Calculated properties

crystal, space group, functional, remark, result
RbMn5S8, #12, PBEsol, -, mean distance from Mn to its 6 nearest neighbours 2.313 Å
Mg3MnSn2Br18, #2, r2SCAN, -, mean distance from Mn to its 6 nearest neighbours 2.482 Å
MnCo2Bi3S6, #12, PBEsol, -, mean distance from Mn to its 6 nearest neighbours 2.293 Å; mean distance from Co to its 6 nearest neighbours 2.244 Å
Mg3HfMn2N6, #12, r2SCAN, not the ground state, mean distance from Mn to its 6 nearest neighbours 2.052 Å
beta-Mn2V2O7, C2/m, r2SCAN, -, mean distance from Mn to its 6 nearest neighbours 2.134 Å